| Crystal | Symmetry | System | Functional | Remark | Result |
|---|---|---|---|---|---|
| Na8GeAs4 | Fd-3m | interstitial H | r2SCAN with HSE06 band edges | further charges may be stable | (−1/+1) defect level above the top of the valence band 0.68 eV; (−1/+1) defect level below the bottom of the conduction band 0.02 eV |
| cubic Al2 N1 Ni1 Ti3 | Fd-3m | (110)-oriented surface, outermost layer a half layer of Al, subsurface 2 Ti | r²SCAN | - | work function Φ 3.71 eV |
| zincblende gallium(III) arsenide | - | O–Zn complex (O(As)–Zn(Ga)) | r²SCAN | - | complex binding energy ((O(As)–Zn(Ga))[0] formed from O(As)[+1] + Zn(Ga)[−1], > 0 is attractive) 0.74 eV |
| orthorhombic B2 Cs1 O6 Ta1 | Pmn21 | Ce incorporated on the Ta sublattice | r2SCAN with HSE06 band edges | - | ZPL (e⁻ capture at q = 0) 3.63 eV; reorganization energy for electron capture by the q = 0 defect 1.73 eV; mean phonon energy of the q → q − 1 electron-capture transition with q = 0 71 meV; classical activation energy for non-radiative electron capture by a centre of charge 0 0.52 eV; PL peak position for radiative electron capture by the 0 charge state 1.90 eV; photoluminescence linewidth at 300 K for recombination of a conduction-band electron with the defect in charge state 0 0.88 eV |
| orthorhombic K1 O13 P4 Ta1 | P212121 | interstitial H atom, growth conditions giving the lowest defect formation energy | r2SCAN with HSE06 band edges | - | ΔEf(q = +1) with the Fermi energy at the VBM -2.81 eV; ΔEf(q = 0) with the Fermi energy at the VBM 1.14 eV; ΔEf(q = -1) with the Fermi energy at the VBM 6.33 eV |
| orthorhombic B1 Nb1 Ta1 | Cmcm | (110)-oriented surface, outermost layer Nb, subsurface Ta | r²SCAN | - | E_surf 3.79 J m-2 |
| Fe3Co4Si | I4/mmm | (114) surface, ending in Fe3Co4Si over Fe3Co4Si | r²SCAN | - | isotropic part of the surface stress tensor (positive for tension) 3.1 N/m |
| hexagonal ditungsten nitride | P63/mmc | Ag in dilute solid solution | r²SCAN | it replaces W; with a chemical potential of 0.0 eV for the replaced atom | E_sol relative to the pure solute element 2.00 eV |